Simulation summary

When a hydroxyl's H at interstitial H (charge +1) in a-InGaZnO₄ is calculated with LAK on r²SCAN geometries (remark: such values missed their lab check, which had only other elements; a learned potential made the glass; some sites aren't minima in HSE06; some sites include a lasting rearrangement of the glass), the ²H nuclear quadrupole coupling constant C_Q (mean absolute value, 61 sites) is 0.238 MHz, the min abs(C_Q) for ²H over 61 sites is 0.112 MHz, the magnitude of the ²H NQCC C_Q, highest of 61 sites is 0.312 MHz, the 1σ variation over 61 sites in the unsigned ²H NMR quadrupolar coupling C_Q is 0.041 MHz, the mean abs(C_Q) for ²H over the 4 sites whose O is coordinated to 1 Ga + 1 Zn is 0.250 MHz and the mean abs(C_Q) for ²H over the 7 sites whose O is coordinated to 1 Ga + 2 Zn is 0.242 MHz.